Calculated properties

Calculations on the (010) surface of PtAu4Ag (Cmc21) (7.4 Å film) with r²SCAN (remark: doubtful: the cells may differ in a second way, such as a distortion that only some of them made, so their differences needn't come from the stated change) yield a mean density of states in a window of roughly ±0.2 eV centred on EF of 0.334 states/eV per atom. Calculations on W2MoGe3Si3 (I4mm) with PBEsol yield a mean density of states in a window of roughly ±0.2 eV centred on EF of 0.154 states/eV per atom, a G_VRH of 170.0 GPa, an E_Hill of 399.7 GPa, a second-order elastic constant C11 of 390.0 GPa, a second-order elastic constant C12 of 120.7 GPa and a second-order elastic constant C13 of 97.42 GPa. Calculations on HfMnIrRh (F-43m) with HISS yield a mean density of states in a window of roughly ±0.2 eV centred on EF of 0.164 states/eV per atom, an electron spin polarization in an energy window around EF of 91.38 % and a largest local magnetic moment (spin contribution) of 4.354 Bohr magnetons. With HSE06, we obtain for the (110) surface of MgRuGa (I4mm) (11.2 Å film) a mean density of states in a window of roughly ±0.2 eV centred on EF of 0.393 states/eV per atom. Calculations on the (110) facet of RuPtNi2Al4 (P4mm) (thickness t = 4.2 Å) with r²SCAN (remark: doubtful) yield a mean density of states in a window of roughly ±0.2 eV centred on EF of 0.502 states/eV per atom. Calculations on the (001) surface of Pd2Au2Al (I4/mmm) (9.0 Å film) with mBEEF yield a mean density of states in a window of roughly ±0.2 eV centred on EF of 0.285 states/eV per atom. Calculations on the (100) surface of WPd3 (Pmmn) (9.0 Å film) with r²SCAN yield a mean density of states in a window of roughly ±0.2 eV centred on EF of 0.799 states/eV per atom. Calculations on Hf2Zr3C2N3 (I4/mmm) with N12 yield a mean density of states in a window of roughly ±0.2 eV centred on EF of 0.256 states/eV per atom.